{"compound": "gaseous Al(SH)3", "system": "name: tris(sulfanyl)aluminium", "method": "binary-encounter-Bethe (BEB) theory on G0W0 levels//ωB97X-D3(BJ)", "remark": "not checked against measurements", "total electron-impact ionization cross section at 12 eV [Å²]": 0.916, "total electron-impact ionization cross section at 15 eV [Å²]": 3.30, "total electron-impact ionization cross section at 20 eV [Å²]": 7.36, "total electron-impact ionization cross section at 30 eV [Å²]": 12.3, "total electron-impact ionization cross section at 50 eV [Å²]": 15.3, "total electron-impact ionization cross section at 70 eV [Å²]": 15.3}
{"compound": "α-AlF3 (01-12) surface with one additional AlF3 unit on it", "system": "reaction Al* + 3 F* + PEt3(g) → AlF3(PEt3)(g) at the added Al atom (originally bonded to 5 F), 1.92 nm² cell", "method": "rev-vdW-DF2//r2SCAN+rVV10", "remark": "not checked against measurements", "overall reaction energy per atom removed [eV]": 1.25}